r2SCAN run on B4CaSc [P6/mmm] finished: ⟨V_Bader⟩(Ca) = 11.9 Å^3, ⟨V_Bader⟩(Sc) = 9.2 Å^3, ⟨V_Bader⟩(B) = 11.3 Å^3
r2SCAN run on AcAuAsH [P3m1] finished: ⟨V_Bader⟩(Ac) = 24.5 Å^3, ⟨V_Bader⟩(Au) = 23.6 Å^3, ⟨V_Bader⟩(As) = 25.7 Å^3, ⟨V_Bader⟩(H) = 6.7 Å^3
r2SCAN run on Mn4Ta3V [P4/mmm] finished: ⟨V_Bader⟩(Ta) = 15.0 Å^3, ⟨V_Bader⟩(V) = 11.5 Å^3, ⟨V_Bader⟩(Mn) = 14.1 Å^3
r2SCAN run on KNa2RhH6 [P-3m1] finished: ⟨V_Bader⟩(K) = 22.7 Å^3, ⟨V_Bader⟩(Na) = 10.0 Å^3, ⟨V_Bader⟩(Rh) = 18.6 Å^3, ⟨V_Bader⟩(H) = 11.9 Å^3
r2SCAN run on B6MoSc2 [P6/mmm] finished: ⟨V_Bader⟩(Sc) = 8.8 Å^3, ⟨V_Bader⟩(Mo) = 13.1 Å^3, ⟨V_Bader⟩(B) = 8.9 Å^3
r2SCAN+rVV10 run on LaTe3Ti [C2/m] finished: ⟨V_Bader⟩(La) = 22.6 Å^3, ⟨V_Bader⟩(Ti) = 12.0 Å^3, ⟨V_Bader⟩(Te) = 38.4 Å^3
r2SCAN+rVV10 run on Rb2Y2SeS3 [P3m1] finished: ⟨V_Bader⟩(Rb) = 27.5 Å^3, ⟨V_Bader⟩(Y) = 14.8 Å^3, ⟨V_Bader⟩(Se) = 36.6 Å^3, ⟨V_Bader⟩(S) = 33.4 Å^3
r2SCAN+rVV10 run on BP2Rb3 [C2/c] finished: ⟨V_Bader⟩(Rb) = 29.8 Å^3, ⟨V_Bader⟩(B) = 18.3 Å^3, ⟨V_Bader⟩(P) = 40.5 Å^3
r2SCAN run on RhTi4Zr [C2/m] finished: ⟨V_Bader⟩(Zr) = 17.1 Å^3, ⟨V_Bader⟩(Ti) = 14.9 Å^3, ⟨V_Bader⟩(Rh) = 27.2 Å^3
r2SCAN+rVV10 run on CsRbSeSiTe2 [C2/m] finished: ⟨V_Bader⟩(Cs) = 41.5 Å^3, ⟨V_Bader⟩(Rb) = 30.4 Å^3, ⟨V_Bader⟩(Si) = 13.3 Å^3, ⟨V_Bader⟩(Te) = 56.0 Å^3, ⟨V_Bader⟩(Se) = 40.9 Å^3
r2SCAN+rVV10 run on Br6GdPu [C2] finished: ⟨V_Bader⟩(Gd) = 16.9 Å^3, ⟨V_Bader⟩(Pu) = 21.2 Å^3, ⟨V_Bader⟩(Br) = 40.6 Å^3
r2SCAN run on Ca2CuFeO3S [P4/nmm] finished: ⟨V_Bader⟩(Ca) = 12.1 Å^3, ⟨V_Bader⟩(Cu) = 12.3 Å^3, ⟨V_Bader⟩(Fe) = 7.8 Å^3, ⟨V_Bader⟩(O) = 13.6 Å^3, ⟨V_Bader⟩(S) = 22.7 Å^3